{"formula": "pristine copper (100) substrate", "case": "surface Cu atom (bonded to 8 Cu, and to Cl of the adsorbate; 0.1 Å above the adsorbate-free surface's top heavy atom; one of 5 alike) beside reacted SiH2Cl2 (split into ClH2Si (on Cu) and Cl (on Cu)), areal coverage of 0.99 per square nanometer", "xc": "r²SCAN on r²SCAN+rVV10 geometries", "remark": "other products may be lower", "ground-state partial charge on Cu from Bader analysis [e]": 0.10, "final-state partial charge on Cu from Bader analysis, including the charge of the core hole [e]": 0.58}